Calculated properties

[transition-state theory on optB88-vdW//r2SCAN+rVV10] amorphous HfO2 with 6.7 OH per nm², reaction Hf(NMe2)4 → HfC8H24N4(H)* (in which the surface's O-H bond parts, with what it took from the surface in brackets; Hf(NMe2)4 = tetrakis(dimethylamido)hafnium) at a full inhibitor layer of (dimethylamino)dimethyl(3,3,3-trifluoropropyl)silane (bound by SiMe2(C2H4CF3)(NMe2) + H* → SiC5H10F3* + C2H7N; 1.7 per nm²), 1.19 nm² cell, gas at 10 Pa (remark: not checked against measurements; a product has no bond to the surface, and might desorb; one patch of a glass that a learned potential made; the product can fall back, so it assumes a further step that takes 1 s; with estimated vibrations): log10 of the net rate per site in s⁻¹, ignoring competing reactions (150 °C) = -16.3, log10 of the net rate per site in s⁻¹, ignoring competing reactions (250 °C) = -17.2, log10 of the net rate per site in s⁻¹, ignoring competing reactions (350 °C) = -17.7
[transition-state theory on HSE06-D3(BJ)//r2SCAN+rVV10] amorphous Si3N4 with 4.3 NH2 and 4.3 NH per nm², carrying the product of Ru(PhEt)(Et-chd) → Ru(PhEt)* + Et-chd, reaction Ru(PhEt)* + H2 → RuH(PhEt·H)*, 1.16 nm² cell, gas at 10 Pa (remark: not checked against measurements; a lower path may exist; a spin crossing wasn't calculated; includes a rearrangement of the surface; its edge-sharing tetrahedra may be unusually reactive; one patch of a glass that a learned potential made; the path runs on past a lower product; the precursor's own reaction is doubtful; the product can fall back, so it assumes a further step that takes 1 s; the reference surface relaxed to a lower form; the slab has a lower form; the surface rearranged as it relaxed): log10 of the net rate per site in s⁻¹, ignoring competing reactions (150 °C) = -8.0, log10 of the net rate per site in s⁻¹, ignoring competing reactions (250 °C) = -6.3, log10 of the net rate per site in s⁻¹, ignoring competing reactions (350 °C) = -5.3, log10 of the net rate per site in s⁻¹, ignoring competing reactions (450 °C) = -4.8
[transition-state theory on optB88-vdW//r2SCAN+rVV10] bare TiN(100), reaction [C6H5S]* + Mo(CO)6 → [C6H5S]Mo(CO)5* + CO at a full inhibitor layer of benzenethiol (bound by PhSH → C6H5S* + ½ H2; 2.8 per nm²), less one molecule per cell,, 1.78 nm² cell, gas at 10 Pa (remark: not checked against measurements; its electronic state is in doubt; with estimated vibrations): log10 of the net rate per site in s⁻¹, ignoring competing reactions (150 °C) = -4.8, log10 of the net rate per site in s⁻¹, ignoring competing reactions (250 °C) = -4.3, log10 of the net rate per site in s⁻¹, ignoring competing reactions (350 °C) = -3.9
[transition-state theory on rev-vdW-DF2//r2SCAN+rVV10] Si-OH/Ge-H-terminated Si0.5Ge0.5(100), every dimer having OH on its Si and H on its Ge, on alternate sides of the row, reaction O-H* + Ru(EtCp)2 → O-Ru(EtCp)* + EtCpH (Ru(EtCp)2 = bis(ethylcyclopentadienyl)ruthenium), 1.22 nm² cell, gas at 10 Pa (remark: this method missed its lab check on sticking probabilities; an upper limit; one random arrangement of the alloy): log10 of the net rate per site in s⁻¹, ignoring competing reactions (150 °C) = -14.8, log10 of the net rate per site in s⁻¹, ignoring competing reactions (250 °C) = -12.4, log10 of the net rate per site in s⁻¹, ignoring competing reactions (350 °C) = -10.7, log10 of the net rate per site in s⁻¹, ignoring competing reactions (450 °C) = -9.5
[transition-state theory on rev-vdW-DF2//r2SCAN+rVV10] amorphous SiO2 with 4.1 OH per nm², reaction C2F3O2* + H2 → CF3COOH + H* at a full inhibitor layer of CF3COOH (bound by CF3COOH + OH* → C2O2F3* + H2O; 3.4 per nm²), 1.45 nm² cell, gas at 10 Pa (remark: r2SCAN+rVV10 missed its lab check on layers' densities and losses; one patch of a glass that a learned potential made; the loss may only thin the layer; the slab has a lower form): log10 of the net rate per site in s⁻¹, ignoring competing reactions (150 °C) = -19.2, log10 of the net rate per site in s⁻¹, ignoring competing reactions (250 °C) = -15.2, log10 of the net rate per site in s⁻¹, ignoring competing reactions (350 °C) = -12.4, log10 of the net rate per site in s⁻¹, ignoring competing reactions (450 °C) = -10.5
[transition-state theory on r2SCAN+rVV10] Mo (110), bare, reaction MoF6 → MoF4* + F* + F* at a full inhibitor layer of ethanol (bound by EtOH → C2H5O* + ½ H2; 5.9 per nm²), less one molecule per cell,, 1.54 nm² cell, gas at 10 Pa (remark: not checked against measurements; the inhibitors move aside, over an unknown barrier; the product can fall back, so it assumes a further step that takes 1 s; the reference layer relaxed to a lower form; with estimated vibrations): log10 of the net rate per site in s⁻¹, ignoring competing reactions (250 °C) = 2.2, log10 of the net rate per site in s⁻¹, ignoring competing reactions (400 °C) = 1.7, log10 of the net rate per site in s⁻¹, ignoring competing reactions (550 °C) = 1.4
[transition-state theory on r2SCAN+rVV10] bare W(110), reaction MoO2Cl2 → MoO2Cl* + Cl* at a full inhibitor layer of butanethiol (bound by BuSH → C4H9S* + ½ H2; 6.1 per nm²), 1.48 nm² cell, gas at 10 Pa (remark: not checked against measurements; from a constrained structure, not a true saddle; the adsorbed precursor is ionized, so this holds only at about one per cell; the inhibitors move aside, over an unknown barrier; the top may be a constrained point on the way into the layer; with estimated vibrations): log10 of the net rate per site in s⁻¹, ignoring competing reactions (250 °C) = -17.1, log10 of the net rate per site in s⁻¹, ignoring competing reactions (400 °C) = -13.4, log10 of the net rate per site in s⁻¹, ignoring competing reactions (550 °C) = -11.0
[transition-state theory on r2SCAN+rVV10] Cu (111), bare, reaction Co(CO)3(NO) → O* + C3CoNO3*, 0.88 nm² cell, gas at 10 Pa (remark: this method missed its lab check on sticking probabilities; the product can fall back, so it assumes a further step that takes 1 s): log10 of the net rate per site in s⁻¹, ignoring competing reactions (250 °C) = 2.9, log10 of the net rate per site in s⁻¹, ignoring competing reactions (350 °C) = 1.9, log10 of the net rate per site in s⁻¹, ignoring competing reactions (450 °C) = -0.1
[transition-state theory on HSE06-D3(BJ)//r2SCAN+rVV10] amorphous Al2O3 with 7.2 OH per nm², reaction O-[C4H12NSi]* + WF6 → O-WF5* + [C4H12NSi]F at a full inhibitor layer of bis(dimethylamino)dimethylsilane (bound by SiMe2(NMe2)2 + H* → SiC4H12N* + C2H7N; 1.8 per nm²), 1.11 nm² cell, gas at 10 Pa (remark: not checked against measurements; an unconfirmed saddle; one patch of a glass that a learned potential made; the slab has a lower form; with estimated vibrations): log10 of the net rate per site in s⁻¹, ignoring competing reactions (400 °C) = -9.1, log10 of the net rate per site in s⁻¹, ignoring competing reactions (550 °C) = -7.6
[transition-state theory on r2SCAN+rVV10] amorphous TiO2 with 4.1 OH per nm², carrying the product of O-H* + Mo(MeCp)(CO)2(NO) → O-Mo(CO)2(NO)* + MeCpH, reaction Mo(CO)2(NO)* + H2 → Mo(CO)(NO)(H2)* + CO, 1.46 nm² cell, gas at 10 Pa (remark: not checked against measurements; one patch of a glass that a learned potential made; with estimated vibrations): log10 of the net rate per site in s⁻¹, ignoring competing reactions (150 °C) = -19.4, log10 of the net rate per site in s⁻¹, ignoring competing reactions (250 °C) = -15.2, log10 of the net rate per site in s⁻¹, ignoring competing reactions (350 °C) = -12.4, log10 of the net rate per site in s⁻¹, ignoring competing reactions (450 °C) = -10.3
[transition-state theory on r2SCAN+rVV10] amorphous MoO3 with 4.1 OH per nm² (a model of molybdenum's native oxide), reaction O-H* + Ru(EtCp)2 → O-Ru(EtCp)* + EtCpH (Ru(EtCp)2 = bis(ethylcyclopentadienyl)ruthenium) at a full inhibitor layer of pyridine (bound by pyridine → C5H4N* + H*; 2.0 per nm²), less one molecule per cell,, 1.46 nm² cell, gas at 10 Pa (remark: not checked against measurements; a structure isn't fully relaxed; from a constrained structure, not a true saddle; one patch of a glass that a learned potential made; with estimated vibrations): log10 of the net rate per site in s⁻¹, ignoring competing reactions (150 °C) = -9.1, log10 of the net rate per site in s⁻¹, ignoring competing reactions (250 °C) = -6.5, log10 of the net rate per site in s⁻¹, ignoring competing reactions (350 °C) = -4.7
[transition-state theory on rev-vdW-DF2//r2SCAN+rVV10] native cobalt oxide, modelled as wurtzite CoO(0001) with 5.7 bridging OH/nm², reaction C2H5O* → C2H4O + H* at a full inhibitor layer of ethanol (bound by EtOH + OH* → C2H5O* + H2O; 5.7 per nm²), 1.40 nm² cell (remark: r2SCAN+rVV10 missed its lab check on layers' densities and losses; an unconfirmed saddle; the loss may only thin the layer; the saddle may be that of another motion; this method nearly closes the oxide's gap; with estimated vibrations): log10 of the net rate per site in s⁻¹, ignoring competing reactions (150 °C) = 0.6, log10 of the net rate per site in s⁻¹, ignoring competing reactions (250 °C) = 3.1, log10 of the net rate per site in s⁻¹, ignoring competing reactions (350 °C) = 4.8, log10 of the net rate per site in s⁻¹, ignoring competing reactions (450 °C) = 6.0
[transition-state theory on rev-vdW-DF2//r2SCAN+rVV10] bare Pt(111), reaction Ru(tmm)(CO)3 → Ru(tmm)(CO)2* + CO* (Ru(tmm)(CO)3 = tricarbonyl(trimethylenemethane)ruthenium) at a full inhibitor layer of pyridine (bound by pyridine → C5H4N* + ½ H2; 4.2 per nm²), 1.67 nm² cell, gas at 10 Pa (remark: not checked against measurements; an unconfirmed saddle; with estimated vibrations): log10 of the net rate per site in s⁻¹, ignoring competing reactions (150 °C) = -20.6, log10 of the net rate per site in s⁻¹, ignoring competing reactions (250 °C) = -17.1, log10 of the net rate per site in s⁻¹, ignoring competing reactions (350 °C) = -14.6
[transition-state theory on r2SCAN+rVV10] model Ru native oxide: disordered RuO2 overlayer on Ru(0001), 3.8 OH per nm², reaction Ru(chd)(CO)3 → RuC9H8O3* (in which its C bonds to the surface's O; Ru(chd)(CO)3 = tricarbonyl(1,3-cyclohexadiene)ruthenium), 1.57 nm² cell, gas at 10 Pa (remark: this method missed its lab check on sticking probabilities; a lower, reacted state exists; one patch of a glass that a learned potential made; the product can fall back, so it assumes a further step that takes 1 s): log10 of the net rate per site in s⁻¹, ignoring competing reactions (150 °C) = 2.4, log10 of the net rate per site in s⁻¹, ignoring competing reactions (250 °C) = -1.1, log10 of the net rate per site in s⁻¹, ignoring competing reactions (350 °C) = -3.5, log10 of the net rate per site in s⁻¹, ignoring competing reactions (450 °C) = -5.2
[transition-state theory on optB88-vdW//r2SCAN+rVV10] ruthenium (0001) surface with an ordered (2×2) oxygen adlayer in hcp hollows at 1/4 monolayer coverage, reaction HfCp(NMe2)3 → Hf(C5H5)(NMe2)2* + NMe2* (HfCp(NMe2)3 = (cyclopentadienyl)tris(dimethylamido)hafnium), 1.01 nm² cell, gas at 10 Pa (remark: r2SCAN+rVV10 missed its lab check on sticking probabilities; crowded by its periodic images; the adsorbed molecule has a nearly broken bond; the product can fall back, so it assumes a further step that takes 1 s): log10 of the net rate per site in s⁻¹, ignoring competing reactions (150 °C) = 4.1, log10 of the net rate per site in s⁻¹, ignoring competing reactions (250 °C) = 4.0, log10 of the net rate per site in s⁻¹, ignoring competing reactions (350 °C) = 1.0, log10 of the net rate per site in s⁻¹, ignoring competing reactions (450 °C) = -1.7
[transition-state theory on optB88-vdW//r2SCAN+rVV10] bare cubic TaN(100), distorted, reaction [C6H5N]H* + MoO2Cl2 → [C6H5N]MoO2Cl* + HCl at a full inhibitor layer of aniline (bound by aniline → C6H6N* + ½ H2; 3.9 per nm²), 1.54 nm² cell, gas at 10 Pa (remark: not checked against measurements; from a constrained structure, not a true saddle; its electronic state is in doubt; the adsorbed precursor is ionized, so this holds only at about one per cell; the ideal slab's distortion is peculiar to this cell; with estimated vibrations): log10 of the net rate per site in s⁻¹, ignoring competing reactions (250 °C) = -16.8, log10 of the net rate per site in s⁻¹, ignoring competing reactions (400 °C) = -13.4, log10 of the net rate per site in s⁻¹, ignoring competing reactions (550 °C) = -11.5